Computed values

Mg$_{4}$PdAl intermetallic, (100) surface slab, approximately 10 Å thick, with Cd on the outermost Mg sites by HSE06 hybrid DFT -> workfunction 4.09 eV
tetragonal TiTa intermetallic in P4/nmm, no. 129, (001)-oriented surface, 19.3 Å thick layer by HSE06 hybrid DFT -> workfunction 3.27 eV
tetragonal IrIn$_{2}$ intermetallic in I4/mcm, no. 140, (101)-oriented surface, 6.4 Å thick layer by r2SCAN+rVV10 -> workfunction 4.59 eV
tetragonal Cu$_{2}$PS$_{4}$ in I-42m, no. 121, (101)-oriented surface, 13.8 Å thick layer by HSE06 hybrid DFT -> workfunction 6.26 eV
TaAuAg intermetallic, (110) surface slab, slab thickness of about 8 Å by r2SCAN meta-GGA -> workfunction 4.44 eV
TaWS3Se in Pm, sheet, 2 layers by rVV10 (remark: doubtful) -> workfunction 5.65 eV
Y2IrGe, (010) film, about 8 Å thick (on the ordered crystal's own axes), with Rh for the outermost Ir by MVS -> workfunction 3.46 eV
TiNiSi-type TiPtGe, (001)-oriented surface, 11.2 Å thick layer by r2SCAN meta-GGA -> workfunction 4.40 eV
MgPdAu6 in I4/mmm, (100) surface, 4.0 Å film by HSE06 hybrid DFT -> workfunction 4.88 eV
HfSe2, Cl substituting for Se in a sheet, 1 in 32 by r2SCAN meta-GGA -> workfunction 4.86 eV
tetragonal ZrNbGa intermetallic in P4/nmm, no. 129, (100)-oriented surface, 7.6 Å thick layer by DFT (PBEsol) -> workfunction 3.77 eV
cubic AuZn intermetallic in P2$_{1}$3, no. 198, (001)-oriented surface, 5.0 Å thick layer by vdW-DF3-opt1 -> workfunction 4.87 eV
hexagonal Y$_{6}$GaSn$_{2}$ intermetallic in P-62m, no. 189, (10-10)-oriented surface, 7.1 Å thick layer by optB88-vdW -> workfunction 2.60 eV
tetragonal LaPd$_{2}$GaGe (lanthanum palladium gallium germanide) in P4/nmm, no. 129, (100)-oriented surface, 4.3 Å thick layer by DFT (PBEsol) -> workfunction 3.84 eV
monoclinic TaW$_{2}$Mo$_{8}$ intermetallic in C2/m, no. 12, (110)-oriented surface, 8.3 Å thick layer by r2SCAN meta-GGA -> workfunction 4.12 eV
Nb3Mo2Ru in Cmmm, (010) surface, 6.7 Å film by r2SCAN meta-GGA -> workfunction 4.56 eV
Ti2Pd2In in P4/mbm, (100) surface, 7.4 Å film by HISS -> workfunction 3.78 eV
tetragonal CoB (cobalt boride) in I4$_{1}$/amd, no. 141, (110)-oriented surface, 4.1 Å thick layer by DFT-LDA -> workfunction 5.52 eV
Ti2TaMn3 in P4/mmm, (110) surface, 4.2 Å film by r2SCAN meta-GGA (remark: doubtful: a missing or small moment may come from starting with too little spin, or none) -> workfunction 4.20 eV
tetragonal Ba$_{2}$NbO$_{4}$ (barium niobium oxide) in I4/mmm, no. 139, (001)-oriented surface, 6.6 Å thick layer by r2SCAN meta-GGA -> workfunction 2.31 eV
tetragonal ScZrTe (scandium zirconium telluride) in P4/nmm, no. 129, (101)-oriented surface, 10.9 Å thick layer by DFT (PBEsol) -> workfunction 3.18 eV
tetragonal ScZr$_{5}$Ru$_{4}$ intermetallic in P4/mmm, no. 123, (110)-oriented surface, 9.2 Å thick layer by DFT (PBEsol) -> workfunction 4.01 eV
RuCu intermetallic, (11-20) surface slab, slab thickness of about 8 Å by DFT (PBEsol) -> workfunction 4.60 eV
hexagonal BaPdAs (barium palladium arsenide) in P-6m2, no. 187, (11-20)-oriented surface, 10.8 Å thick layer by rev-vdW-DF2 -> workfunction 3.47 eV